Compound & Symmetry & System & Theory & Remark & Average bond length change upon relaxation from the ideal cut [%] & Maximum internuclear distance across the wire [Å] \\
\hline
tantalum monoarsenide & I4$_{1}$md & freestanding 1.28-nm-diameter nanowire oriented along the [110] direction, Ta$_{18}$As$_{18}$ per period, 36 atoms in total & r2SCAN & partly reconstructed from the ideal cut & 5.0 & 13.4 \\
cobalt monoaluminide & Pm$\bar{3}$m & freestanding 0.85-nm-diameter nanowire oriented along the [110] direction, Al$_{10}$Co$_{10}$ per period, 20 atoms in total & PBEsol & - & -1.3 & 7.1 \\
tantalum monophosphide & I4$_{1}$md & freestanding 0.92-nm-diameter nanowire oriented along the [110] direction, Ta$_{10}$P$_{10}$ per period, 20 atoms in total & r2SCAN & - & 0.3 & 7.8 \\
nickel monoaluminide & Pm$\bar{3}$m & freestanding 0.65-nm-diameter nanowire oriented along the [111] direction, Al$_{7}$Ni$_{7}$ per period, 14 atoms in total & r2SCAN & - & -2.4 & 4.6 \\
AlIr & Pm$\bar{3}$m & freestanding 1.84-nm-diameter nanowire oriented along the [110] direction, Al$_{42}$Ir$_{42}$ per period, 84 atoms in total & r2SCAN & - & -0.7 & 17.7 \\
titanium monosilicide & Pnma & freestanding 0.82-nm-diameter nanowire oriented along the [001] direction, Ti$_{9}$Si$_{9}$ per period, 18 atoms in total & r2SCAN & magnetic here, unlike the bulk, perhaps spuriously & 0.0 & 7.4 \\
Ir & Fm-3m & free-standing 0.57 nm diameter [111] nanowire, 12 atoms per repeat & r2SCAN & magnetic here, unlike the bulk, perhaps spuriously & -3.0 & 4.2 \\
aluminium & Fm$\bar{3}$m & freestanding 2.11-nm-diameter nanowire oriented along the [100] direction, 88 atoms per period & r2SCAN & - & -0.3 & 20.2 \\